Calculated properties

Formula & Space group & System & Functional & CBM depth below vacuum [eV] \\
\hline
rhombohedral In5N4P & R3m, no. 160 & (11-20) facet, 7.2 Å film & DFT (r2SCAN) & 4.60 \\